Calculated properties

When Ge$_{3}$Si (space group C2/m) (biaxially strained by -3% in the (001) plane) is calculated with PET-MAD-S 1.6 (machine-learned potential) (remark: without LO-TO splitting), the ω$_{max}$(Γ) is 494 1/cm.

We ran PET-OMAD-S (machine-learned potential) on NiPt$_{2}$Ru (space group P4/mmm) (uniaxial strain ∥ [110]: -3.6%, transverse dimensions constant) (remark: without LO-TO splitting) and found that its ω$_{max}$(Γ) is 246 1/cm.

We ran MACE-MPA-0 (machine-learned potential) on Ni$_{6}$PtMn (space group P4/mmm) (remark: without LO-TO splitting) and found that its ω$_{max}$(Γ) is 240 1/cm.

We ran GFN1-xTB (tight binding) on MgPb$_{3}$Se$_{4}$ (space group R$\bar{3}$m) (remark: without LO-TO splitting) and found that its ω$_{max}$(Γ) is 210 1/cm.